DFT results

akimotoite (magnesium metasilicate), Re replacing Mg (Re(Mg)), 1 out of 14 by BLYP (remark: doubtful: differences from other cells or methods may come from unequal k-meshes, smearings or other settings) => largest spin moment on one atom 0.755 μB
orthorhombic Cd1 Mg2 Se2 Te1 [Cmc21], (100) surface plane, film thickness 13.0 Å by PET-OMAD-S (machine-learned potential) => surface energy 0.42 J/m2
triclinic Bi6 Rh12 Se1 Te17 [P1] by r²SCAN => calculated gap between filled and empty levels 0.000 eV
Mg2La3In [C2/m], Hg substituting for In, 1 in 4 by HSE => density of states within about 0.4 eV of the Fermi level 0.804 states/eV per atom
FePt3 [P4/mmm], Ni substituting for Fe, 1 in 8 by r²SCAN => spin polarisation near the Fermi level 5.52 %, largest spin moment on one atom 3.614 μB
rhombohedral Co1 Ni1 Pt2 [R-3m], (11-20) surface plane, film thickness 6.7 Å by PET-OMat-S (machine-learned potential) => surface energy 2.21 J/m2
orthorhombic Br1 I1 Pb1 [Pnma], (001) surface plane, film thickness 10.6 Å by PET-MAD-S 1.6+D3(BJ) (machine-learned potential) (remark: doubtful: the cell's symmetry or starting geometry may have kept it from a lower structure) => surface energy 0.35 J/m2
orthorhombic Al2 In3 N2 P3 [Imm2], (100) surface plane, film thickness 7.5 Å by HSE => calculated band gap 1.30 eV
IrInO4 [P2/c], neutral In vacancy, 24-atom cell, from the pure elements by GGA-PBEsol => formation energy 4.47 eV
tetragonal Ag1 Be1 Na1 Se4 Sn1 [I-4] by PET-OMAD-S (machine-learned potential) => formation energy -0.49 eV/atom
MgYSc2Zn4 [R-3m], (10-10) surface, 4.1 Å film by r²SCAN => mean distance to the nearest neighbour 2.758 Å, distance between the film's outermost nuclei 3.322 Å, shortest distance between two atoms 2.632 Å
BaI4 [P-1], (100) surface, 17.2 Å film by GGA-PBEsol => surface energy 0.15 J/m2
trigonal Nb1 Pt3 S8 [P-3m1] by r2SCAN+D3(BJ) => density of states within about 0.4 eV of the Fermi level 0.310 states/eV per atom, shear modulus (Hill average) 22.38 GPa, Young's modulus (Hill average) 57.60 GPa, elastic constant C11 143.0 GPa, elastic constant C12 66.43 GPa, elastic constant C13 22.81 GPa
Ta3GeN [Cmcm], As substituting for Ge, 1 in 6 by GGA-PBEsol => substitution energy 0.11 eV
orthorhombic B1 Pd2 [Pnnm], (001) surface plane, film thickness 7.8 Å by BEEF-vdW (remark: doubtful: it includes the strain energy of another functional's geometry) => surface energy 1.83 J/m2
tetragonal P2 Ru2 Yb1 [I4/mmm], neutral Yb monovacancy (V(Yb)), supercell of 25 atoms by HSE12 (remark: doubtful) => density of states within about 0.4 eV of the Fermi level 0.263 states/eV per atom